Computed values

DFT (r2SCAN) predicts that a Ga atom (neighbours O at 1.79, 1.82 and 1.88 Å; nearest metal Zn at 3.10 Å; 1.86 Å from the defect) with the most spin in its sphere at an O vacancy (charge +1; the missing O was bonded to 1 In, 1 Ga and 2 Zn; nearest metals Ga at 1.9 Å, Zn at 2.0 Å, In at 2.5 Å, Zn at 2.6 Å and Zn at 3.3 Å) in amorphous InGaZnO₄ (remark: a learned potential made the glass; it may ionize in a larger cell; this form is never the stable one in HSE06) has a net s spin on the atom (in its PAW sphere) of 0.057 electrons, a net p spin on the atom (in its PAW sphere) of 0.070 electrons and a net d spin on the atom (in its PAW sphere) of 0.011 electrons.